First-principles data

Formula, Space group, Theory, Result
BaLa4Mg5, P4/mmm, r²SCAN, ⟨V_Bader⟩(Ba) 35.2 Å3; ⟨V_Bader⟩(La) 33.4 Å3; ⟨V_Bader⟩(Mg) 33.0 Å3
ThCoGe, Cmcm, r²SCAN, magnetic moment at the Th site -0.10 μ_B; magnetic moment at the Co site 0.98 μ_B; magnetic moment at the Ge site 0.04 μ_B
Sc3Ge5, Fdd2, r²SCAN, enthalpy of formation -0.61 eV/atom
BeGa2Te4, I-4, r2SCAN + spin-orbit coupling, SOC-induced split-off energy of the valence band 0.86 eV; spin-orbit-induced spin splitting in the valence band 0.00 meV; linear-in-k valence-band spin-splitting parameter 0.16 eV Å; conduction-band spin splitting 0.00 meV